DFT results

r2SCAN predicts that ordered Mg0.4Zn0.6Se0.2S0.8 (I-4m2) has a maximum electromechanical coupling coefficient k_t² of 0.8 %, a maximum longitudinal piezoelectric coefficient d33 of 3.5 pC/N, a maximum longitudinal piezoelectric stress coefficient of 0.25 C m⁻², a maximum effective transverse piezoelectric coefficient e31,f of 0.26 C m⁻², a maximum longitudinal piezoelectric voltage coefficient of 49.9 mV m/N and a maximum energy harvesting figure of merit e31,f²/ε of 1.0 GPa.